Y5InSe4 (space group I4/m) by r²SCAN+rVV10 => shear modulus 44 GPa, Young's modulus 111 GPa
Hf5TiN5 (space group C2/m) by DFT-r2SCAN => shear modulus 139 GPa, Young's modulus 351 GPa